Calculated properties

rVV10 predicts that a neutral O interstitial in HfTi₃VN₅ (Cm) (30-atom cell, chemical potentials of the pure elements) (remark: doubtful: it includes the strain energy of another functional's geometry) has an E_f of 1.44 eV.
vdW-DF2 gives a neutral Zr antisite on the Bi site in Zr₆RuBi₂ (P31m) (27-atom cell, chemical potentials of the pure elements) (remark: doubtful: it includes the strain energy of another functional's geometry) an E_f of 0.99 eV.
rVV10 gives a neutral S vacancy (site 3 of 5) in Ti₂Mo₂S₅Te₃ (P3m1) (36-atom cell, chemical potentials of the pure elements) an E_f of 1.24 eV.
r2SCAN+SOC predicts that a neutral Hf vacancy in HfZrNb₂N₄ (P3m1) (32-atom cell, chemical potentials of the pure elements) has an E_f of 2.86 eV.
WC gives a neutral F vacancy in BaAlSiF (P4/nmm) (32-atom cell, from the pure elements) an E_f of 5.28 eV.
r²SCAN predicts that a neutral Te antisite on the Se site in Cd₄SSeTe₂ (P4̄m2) (32-atom cell, chemical potentials of the pure elements) has an E_f of 0.40 eV.
r2SCAN+D4 predicts that a neutral Cd vacancy (site 4 of 6) in Cd6ZnS4Se3 (R3m) (42-atom cell, from the pure elements) (remark: doubtful: it includes the strain energy of another functional's geometry) has an E_f of 4.52 eV.
r²SCAN gives a neutral H interstitial in SrCuTeO6 (P312) (27-atom cell, from the pure elements) (remark: doubtful: the cells may differ in a second way, such as a distortion that only some of them made, so their differences needn't come from the stated change) an E_f of -2.01 eV.
rev-vdW-DF2 predicts that a neutral As antisite on the In site (site 6 of 7) in In₇GaP₃As₅ (P1) (32-atom cell, chemical potentials of the pure elements) (remark: doubtful: it includes the strain energy of another functional's geometry) has an E_f of 1.60 eV.
r²SCAN predicts that a neutral O vacancy (site 7 of 8) in CsH5P2O8 (P-1) (32-atom cell, from the pure elements) has an E_f of 3.63 eV.
r2SCAN+D3(BJ) gives a neutral Hf vacancy (site 1 of 3) in Hf₃Ti₂Se₉Te (P3m1) (45-atom cell, chemical potentials of the pure elements) an E_f of 7.97 eV.
PBEsol gives a neutral S vacancy (6-fold site) in bismuth(III) sulfide (P1̄) (30-atom simulation cell, Bi-rich chemical potentials) an E_f of 1.32 eV.
r2SCAN+D3(BJ) gives a neutral Se interstitial in Mo₂Re₂S₇Se (Pm) (24-atom cell, chemical potentials of the pure elements) (remark: doubtful: the cells may differ in a second way, such as a distortion that only some of them made, so their differences needn't come from the stated change) an E_f of 2.93 eV.
LAK gives a neutral N vacancy in Zr₃N₂ (R3̄c) (30-atom simulation cell, Zr-rich chemical potentials) (remark: doubtful: it includes the strain energy of another functional's geometry) an E_f of -0.03 eV.
HSE06 gives a neutral Si antisite on the Ni site in Sr₂NiSi₃ (Pmm2) (24-atom cell, chemical potentials of the pure elements) (remark: doubtful: it includes the strain energy of another functional's geometry) an E_f of 0.61 eV.
PBEsol gives a neutral O vacancy (5-fold site) in Ba₂AgSbO₆ (I4/m) (50-atom cell, chemical potentials of the pure elements) an E_f of 1.43 eV.
PBEsol gives a neutral Y antisite on the Pt site (site 1 of 3) in Y₂Pt₄GeSi₃ (P4̄m2) (30-atom cell, chemical potentials of the pure elements) an E_f of 1.77 eV.
PBEsol gives a neutral Cu vacancy in CaAu₁₀Cu₂ (P1̄) (26-atom cell, chemical potentials of the pure elements) an E_f of 0.88 eV.
PBEsol gives a neutral Ge vacancy (site 9 of 11) in ordered Sn₀.₀₆₂₅Ge₀.₉₃₇₅ (Amm2) (32-atom simulation cell, Sn-rich chemical potentials) (remark: doubtful) an E_f of 2.26 eV.
PET-OMat-S (machine-learned potential) gives a neutral C vacancy (site 2 of 6) in WMoSi₄C₆ (P3m1) (48-atom cell, chemical potentials of the pure elements) an E_f of 1.87 eV.
MACE-MPA-0 (machine-learned potential) predicts that a neutral Al vacancy (site 3 of 3) in GaAl3Sb4 (Cc) (32-atom cell, from the pure elements) has an E_f of 1.59 eV.
LDA predicts that a neutral Au vacancy (site 3 of 3) in TaAu₅ (P4/mmm) (24-atom simulation cell, Au-rich chemical potentials) (remark: doubtful: it includes the strain energy of another functional's geometry) has an E_f of 2.22 eV.
r²SCAN gives a neutral Cd antisite on the Te site (next to 4 Cd) in MgCd₅Te₆ (P2) (24-atom cell, chemical potentials of the pure elements) an E_f of 3.09 eV.
MACE-MPA-0 (machine-learned potential) gives a neutral O interstitial in Sr₂ScNbO₆ (C2/m) (30-atom cell, chemical potentials of the pure elements) an E_f of 0.96 eV.